Simulation summary

According to DFT-PBEsol, C49 ZrSi2 (-2% biaxial strain in the (001) plane) has a frequency of the lowest Γ-point optical mode (negative values denote imaginary frequencies) of 163.3 cm⁻¹.
According to r2SCAN+rVV10, HfSeTe [P3m1] (at 4.5 GPa) has a frequency of the lowest Γ-point optical mode (negative values denote imaginary frequencies) of 103.0 cm⁻¹.